Calculated properties

formula  symmetry  method  isotropic aggregate VS [km/s]  elastic Debye temperature θD [K]
AlBi2In  No. 38  RPBE  1.594  170.1